DFT results

SrAu2Al5 (space group No. 71)
functional: r2SCAN
450 nm reflectance: 64 %
550 nm reflectance: 59 %
633 nm reflectance: 55 %
650 nm reflectance: 55 %

ThHg2Cd (space group Fm-3m)
functional: r2SCAN
450 nm reflectance: 51 %
550 nm reflectance: 56 %
633 nm reflectance: 58 %
650 nm reflectance: 58 %

Pu5Pt3 (space group No. 193)
functional: r2SCAN
450 nm reflectance: 54 %
550 nm reflectance: 58 %
633 nm reflectance: 59 %
650 nm reflectance: 59 %

MnFe4Ru (space group No. 216)
functional: r2SCAN
450 nm reflectance: 59 %
550 nm reflectance: 57 %
633 nm reflectance: 56 %
650 nm reflectance: 56 %